[PBEsol] half-Heusler YNiSb (remark: without LO-TO splitting): maximum zone-center phonon frequency (no LO-TO splitting) = 202 cm⁻¹